Computed values

compound; space group; system; functional; remark; isotropic ¹¹⁹Sn hyperfine coupling constant A_iso [MHz]; axial component b of the tin-119 hyperfine tensor (A∥ = A_iso + 2b) [MHz]
rutile SnO2; P42/mnm; Cd on Sn's site, charge +1, spin 3/2, about C1 symmetry, nucleus: Sn with 6 O at 2.06 to 2.07 Å, 3.92 Å from the atom with the most spin, mean of 2 alike; DD-PBE0 on HSE06 geometries; the isotropic part lacks core polarization; 46.1; -0.89